- anatase (TiO$_{2}$), N$_\text{O}$-N$_\text{O}$ pair, minimum-energy configuration at every charge state: HSE06 (remark: an unsure charge correction; its two charges lie on unlike sites or axes; not checked against measurements) ε(+4/+2) − E$_{VBM}$ at ΔV/V = +1.5% (hydrostatic) 2.568 eV, (+4/+2) charge transition level above the VBM at +2% biaxial strain in the (001) plane 2.678 eV, CTL (+4/+2) from the valence band edge at +1% strain, [100] uniaxial loading, most favourable orientation 2.485 eV
- alpha-quartz SiO$_{2}$, point defect Zn$_\text{Si}$, minimum-energy configuration at every charge state: HSE06 (remark: the supercell may bias an open shell's anisotropy; depends on the cell's size; it may have changed its form; not checked against measurements) ε(0/-1) − E$_{VBM}$ at ΔV/V = +1.5% (hydrostatic) 2.427 eV
- θ-Al$_{2}$O$_{3}$, F$_\text{O}$-H$_\text{i}$ pair, minimum-energy configuration at every charge state: HSE06 (remark: a charge isn't stable at this strain; not checked against measurements) ε(0/-2) − E$_{VBM}$ at ΔV/V = +1.5% (hydrostatic) 6.499 eV
- zinc blende GaAs, As$_\text{Ga}$-O$_\text{As}$ pair, minimum-energy configuration at every charge state: HSE06 (remark: a charge isn't stable at this strain) ε(+1/-1) − E$_{VBM}$ at ΔV/V = +1.5% (hydrostatic) 1.214 eV, thermodynamic transition level +1/-1 above the valence band edge for +2% biaxial strain on (001), in the most stable defect orientation 1.008 eV